Calculated properties

Task: estimate the r2SCAN with spin–orbit coupling result for CrCo2ZnN (P4/mmm).
Answer: orbital magnetic moment of chromium with spins along c 0.004 Bohr magnetons, orbital magnetic moment of cobalt with spins along c 0.017 Bohr magnetons and mL(Cr) with spins along the a direction 0.006 Bohr magnetons

Task: estimate the r2SCAN with spin–orbit coupling result for SrMnRuP2 (No. 119).
Answer: m_orb(Mn) for M ∥ [0.12 0 1] 0.021 Bohr magnetons, m_orb(Ru) for M ∥ [0.12 0 1] 0.001 Bohr magnetons and Mn orbital moment for magnetization along the b axis 0.025 Bohr magnetons

Q: What does r2SCAN with spin–orbit coupling give for cubic double perovskite Ba2ScOsO6?
A: The orbital magnetic moment of osmium with spins along c is -0.082 Bohr magnetons, the orbital magnetic moment of oxygen with spins along c is 0.008 Bohr magnetons, the mL(Os) with spins along the a direction is -0.075 Bohr magnetons and the mL(O) with spins along the a direction is 0.008 Bohr magnetons.

Q: What does r2SCAN with spin–orbit coupling give for MnNiP (No. 189)?
A: The orbital magnetic moment of manganese with spins along c is 0.008 Bohr magnetons and the mL(Mn) with spins along the a direction is 0.004 Bohr magnetons.

Q: What does r2SCAN with spin–orbit coupling give for Ba3SrOs2O9 (No. 164)?
A: The orbital magnetic moment of osmium with spins along c is -0.080 Bohr magnetons and the mL(Os) with spins along the a direction is -0.068 Bohr magnetons.

Task: estimate the r2SCAN with spin–orbit coupling result for Cu3MnTe2S2 (No. 35).
Answer: Te orbital moment for magnetization along the b axis 0.036 Bohr magnetons, S orbital moment for magnetization along the b axis -0.009 Bohr magnetons, mL(Mn) with spins along the a direction -0.011 Bohr magnetons, mL(Te) with spins along the a direction 0.029 Bohr magnetons and mL(S) with spins along the a direction -0.014 Bohr magnetons

Q: What does r2SCAN with spin–orbit coupling give for YTa2Fe3 (P4/mmm)?
A: The orbital magnetic moment of yttrium with spins along c is -0.005 Bohr magnetons and the mL(Y) with spins along the a direction is 0.001 Bohr magnetons.

Task: estimate the r2SCAN with spin–orbit coupling result for FePd5Au2 (No. 139).
Answer: orbital magnetic moment of iron with spins along c 0.046 Bohr magnetons and mL(Fe) with spins along the a direction 0.079 Bohr magnetons